First-principles data

* (BF₃)₃(OF₂)₂ in C2, element: O, hole: whole: r²SCAN, with a whole hole O K-edge energy at the first inflection point (full core hole) 533.7 eV, energy of the first absorption maximum at the oxygen K edge in the full-core-hole (FCH) approximation 534.2 eV, X-ray absorption cross section at the first maximum of the oxygen K edge in the full-core-hole approximation 11.520 Mb, O K-edge XAS energy at maximum intensity, E_max (FCH) 534.2 eV
* (OF3)(PF6) in P63, element: O, hole: whole: r²SCAN, with a whole hole O K-edge energy at the first inflection point (full core hole) 536.7 eV, energy of the first absorption maximum at the oxygen K edge in the full-core-hole (FCH) approximation 537.1 eV, X-ray absorption cross section at the first maximum of the oxygen K edge in the full-core-hole approximation 16.443 Mb, O K-edge XAS energy at maximum intensity, E_max (FCH) 537.1 eV
* spinel MgCo₂O₄, element: O, hole: whole: r²SCAN, with a whole hole O K-edge energy at the first inflection point (full core hole) 530.7 eV, energy of the first absorption maximum at the oxygen K edge in the full-core-hole (FCH) approximation 531.1 eV, X-ray absorption cross section at the first maximum of the oxygen K edge in the full-core-hole approximation 1.462 Mb, O K-edge XAS energy at maximum intensity, E_max (FCH) 531.1 eV
* Ca₄(O₂)F₆ in Cmmm, element: O, hole: whole: r²SCAN, with a whole hole O K-edge energy at the first inflection point (full core hole) 530.5 eV, energy of the first absorption maximum at the oxygen K edge in the full-core-hole (FCH) approximation 530.8 eV, X-ray absorption cross section at the first maximum of the oxygen K edge in the full-core-hole approximation 3.295 Mb, O K-edge XAS energy at maximum intensity, E_max (FCH) 530.8 eV
* Co₂O₃ in R3̄c, element: O, hole: whole: r²SCAN, with a whole hole O K-edge energy at the first inflection point (full core hole) 530.6 eV, energy of the first absorption maximum at the oxygen K edge in the full-core-hole (FCH) approximation 531.1 eV, X-ray absorption cross section at the first maximum of the oxygen K edge in the full-core-hole approximation 1.550 Mb, O K-edge XAS energy at maximum intensity, E_max (FCH) 531.1 eV
* O3-NaCoO2 in R-3m, element: O, hole: whole: r²SCAN, with a whole hole O K-edge energy at the first inflection point (full core hole) 530.5 eV, energy of the first absorption maximum at the oxygen K edge in the full-core-hole (FCH) approximation 530.9 eV, X-ray absorption cross section at the first maximum of the oxygen K edge in the full-core-hole approximation 1.539 Mb, O K-edge XAS energy at maximum intensity, E_max (FCH) 530.9 eV